First-principles data

Compound, System, Method, Remark, Result
low-density a-InGaZnO4 model with ρ = 5.24 g·cm⁻³, "In atom (bonded to 5 O; to 6 O without the defect; 2.49 Å from the defect) at an O vacancy (charge 0; the missing O was bonded to 2 In, 1 Ga and 1 Zn; nearest metals Ga at 1.6 Å, Zn at 1.7 Å, In at 2.5 Å, In at 3.2 Å and Ga at 3.8 Å)", DFT-r2SCAN, "such values missed their lab check, which had only other elements; a learned potential made the glass", quadrupole coupling constant C_Q of ¹¹⁵In -254 MHz; asymmetry parameter η of the electric field gradient tensor 0.22
Si dangling bond (backed by two N and one O) near the interface of SiO2 on Si3N4, "0.7 Å into the amorphous Si3N4 from interface 2, total charge 0, reaction: Si-H → bare Si + H on a nearby anion", RPBE, "one path at one site in one model; more than one step, with one saddle converged; not checked against measurements", forward reaction barrier 2.04 eV; reverse barrier 1.67 eV
"interstitial Na atom in amorphous hydrogenated silicon nitride, a-SiN:H, containing 20 at.% H", "in charge state +1, mean value across supercells", DFT-r2SCAN, the glass is a bond-switching model, Bader charge of Na at the migration saddle point 0.87 e; saddle-point net spin moment for migration 0 Bohr magnetons; closest-atom distance from Na in the transition-state configuration for migration 2.04 Å; strain energy of the glass at the transition state of migration 0.79 eV
gas-phase dissociation IrCp(CO)(CNMe)⁻ → Ir(CO)(CNMe) + Cp⁻, CNMe: methyl isocyanide, ωB97M-V//ωB97X-D3(BJ), not checked against measurements; the ion is at best metastable; a dipole-bound anion wouldn't show in this basis, fragmentation energy at 0 K 1.80 eV
amorphous In-Ga-Zn oxide (In:Ga:Zn = 5:1:6), "O atom (bonded to 2 In and 2 Zn at 1.98 to 2.18 Å), defect-free, quenched sample 4", HSE06 on r2SCAN geometries, such values missed their lab check; a learned potential made the glass, ¹⁷O NMR quadrupolar coupling parameter C_Q 3.68 MHz
amorphous SiO2 with 4.1×10¹⁴ OH/cm², "reaction O-H* + Hf(MeCp)2Me(OMe) → O-Hf(MeCp)2(OMe)* + CH4 (Hf(MeCp)2Me(OMe) = methoxo(methyl)bis(methylcyclopentadienyl)hafnium) at a full inhibitor layer of trimethoxy(propyl)silane (bound by Si(nPr)(OMe)3 + H* → SiC5H13O2* + CH4O; 2.8 per nm²), less one molecule per cell,, 1.45 nm² periodic slab, gas held at 10 Pa", transition-state theory on HSE06-D3(BJ)//r2SCAN+rVV10, not checked against measurements; a spectator ligand has slipped on or left its metal; an unconfirmed saddle; one patch of a glass that a learned potential made; the separated products may be too high; the slab has a lower form; with estimated vibrations, "log10 of the net turnover frequency in s⁻¹ at 150 °C, neglecting competing reactions -7.5; log10 of the net turnover frequency in s⁻¹ at 250 °C, neglecting competing reactions -6.6; log10 of the net turnover frequency in s⁻¹ at 350 °C, neglecting competing reactions -6.0"
hydroxylated α-Al2O3(0001) (15.3 bridging OH/nm²), "C atom (in CH3O3S; bonded to 3 H and S) of the adsorbed product of the step OH* + MeSO3H → O3SMe* + H2O, areal coverage of 0.73 per square nanometer", HSE06 ΔSCF on r2SCAN+rVV10 geometries, not checked against measurements; the product may have lower forms, shift in carbon 1s binding energy from that of carbon bonded to 3 H and S in methanesulphonic acid vapour -2.35 eV
"loss of one N atom from adsorbed HCN to the Co/Si-terminated CoSi(100) surface, leaving CH* and N*", -, rev-vdW-DF2, this method missed its lab check, activation energy from the adsorbed reactant 1.28 eV; ETS relative to the gas-phase reactant 0.02 eV